First-principles data

r2SCAN meta-GGA gives rhombohedral KLiNb2O6 (No. 146) ((0001) in-plane biaxial strain of -3%) a calculated smallest direct gap of 4.503 eV.
MACE-MPA-0 (machine-learned potential) predicts that tetragonal Zr2Ta3C2N3 (No. 107) has a lowest optical phonon at the zone centre (negative if imaginary) of 40.72 cm⁻¹.
DFT-LDA predicts that MgZn2Se3 (P3m1) has a bulk modulus of 67 GPa.
SCAN predicts that tetragonal RbNb4O5F (No. 123) has a density of states within about 0.4 eV of the Fermi level of 0.199 states/eV per atom.
GGA-PBEsol predicts that orthorhombic Ti4Ga3Al (No. 47) has a density of states within about 0.2 eV of the Fermi level of 0.764 states/eV per atom.
GGA-PBEsol predicts that PbSi5N8 (R-3m) has an elastic Debye temperature of 887.4 K.
SevenNet-l3i5 (machine-learned potential) predicts that trigonal SnSi5Ge6 (No. 156) ((0001) in-plane biaxial strain of +3%) has an energy relative to the unstrained cell of 16.42 meV/atom and a mean in-plane stress, positive in tension of 3.591 GPa.
r2SCAN meta-GGA predicts that trigonal VMoSe2 (No. 164) (remark: doubtful: it includes the strain energy of another functional's geometry) has a formation energy of -0.27 eV per atom.
GGA-PBE gives rock-salt ZrC (Fm-3m) a density of states within about 0.2 eV of the Fermi level of 0.153 states/eV per atom and a mean Fermi velocity of 5.657 10⁵ m/s.
PET-OMat-S (machine-learned potential) gives hexagonal Fe3TlS3 (No. 176) a shear modulus (Hill average) of 8.88 GPa, a Young's modulus (Hill average) of 21.04 GPa, an elastic constant C11 of 19.00 GPa, an elastic constant C12 of 12.28 GPa, an elastic constant C13 of -6.71 GPa and an elastic constant C33 of 69.34 GPa.
RPBE predicts that Heusler FeCo2Ge (remark: doubtful) has a density of states within about 0.2 eV of the Fermi level of 0.563 states/eV per atom and a spin polarisation near the Fermi level of -32.90 %.
GGA-PBE gives monoclinic In3PAsBi (No. 6) ((001) in-plane biaxial strain of -1.6%) an energy relative to the unstrained cell of 4.554 meV/atom and a mean in-plane stress, positive in tension of -1.459 GPa.
revPBE+D3 predicts that tetragonal Cu2NF (No. 115) (pressurized to 10 GPa) has a volume of 10.8 Å³ per atom.
Experiment gives unstrained ZnGa2Se4 (phase not stated) a density of 5.21 g/cm³ (defect chalcopyrite structure uncertain). GGA-PBEsol gives orthorhombic ZnGa2Se4 (No. 40) ((001) in-plane biaxial strain of +0.5%) a lattice constant a of 7.820 Å, a lattice constant b of 7.809 Å, a lattice constant c of 10.85 Å, a density of 5.223 g/cm³, a mean distance to the nearest neighbour of 2.407 Å and a shortest distance from Se to its first shell of neighbours of 2.367 Å.
GGA-PBE gives orthorhombic Co2Ni3Al5 (No. 65) (remark: doubtful: it includes the strain energy of another functional's geometry) a formation energy of -0.61 eV per atom.
vdW-DF-C09 predicts that rhombohedral CaCl2 (No. 166) has a shear modulus (Hill average) of 11.22 GPa, a Young's modulus (Hill average) of 28.85 GPa, an elastic constant C11 of 50.96 GPa, an elastic constant C12 of 18.24 GPa and an elastic constant C13 of 18.05 GPa.
DFT-LDA gives trigonal HgZnS2 (No. 156) an elastic constant C13 of 58.95 GPa, an elastic constant C33 of 137.8 GPa and an elastic constant C44 of 17.23 GPa.
GGA-PBE gives cubic Co3CuGa (No. 198) a largest spin moment on one atom of 1.390 μB.
PET-MAD-S 1.6 (machine-learned potential) predicts that IrCo2NiSi8 (P4/mmm) (at 4 GPa) has a volume of 13.0 Å³ per atom.
r2SCAN meta-GGA predicts that rhombohedral GaAl3O6 (No. 146) ((0001) in-plane biaxial strain of +2.4%) has a mean electron effective mass of 0.36 electron masses.
GGA-PBE predicts that arsenopyrite FeAsS (remark: doubtful) has a mean electron effective mass of 2.60 electron masses.
MEAM (force field) gives PdCo5 (P-6m2) (+2.4% biaxial strain in the (11-20) plane) an energy relative to the unstrained cell of 14.93 meV/atom and a mean in-plane stress, positive in tension of 8.271 GPa.
DFT-LDA predicts that hexagonal B2NAs (No. 187) has a volume of 12.8 Å³ per atom.
GGA-PBE gives tetragonal Cs4SnPbCl12 (No. 123) a volume of 34.8 Å³ per atom.
GGA-PBE gives orthorhombic CdZnP4 (No. 22) (at the lattice parameters of CdZnAs4) an elastic Debye temperature of 268.5 K.
PET-MAD-S 1.6 (machine-learned potential) gives monoclinic Os4Hg3Si3 (No. 12) a lowest optical phonon at the zone centre (negative if imaginary) of 30.44 cm⁻¹.
HSE06 hybrid DFT predicts that hexagonal Pb6SiO8 (No. 186) has a calculated smallest direct gap of 3.272 eV.
PET-OMAD-S (machine-learned potential) gives LiAgB2C2 (Imm2) a formation energy of 0.04 eV per atom.
r2SCAN meta-GGA gives orthorhombic K4Li2AsP (No. 38) ((001) in-plane biaxial strain of +1.5%) a calculated smallest direct gap of 1.366 eV.
GGA-PBEsol predicts that BaPd2Sb2 (P4/mmm) (-2% biaxial strain in the (001) plane) has a volume of 24.2 Å³ per atom.
MACE-MPA-0 (machine-learned potential) gives orthorhombic Pt4Co2Ge3 (No. 38) (+1% biaxial strain parallel to (001), zero out-of-plane strain) an energy relative to the unstrained cell of 3.340 meV/atom and a mean in-plane stress, positive in tension of 3.574 GPa.
In experiments on unstrained ScN (rock-salt, Fm-3m), the smallest direct gap is 2.1 eV. LDA (VWN) gives hexagonal ScN (No. 186) (at the lattice parameters of InN) a calculated smallest direct gap of 2.816 eV.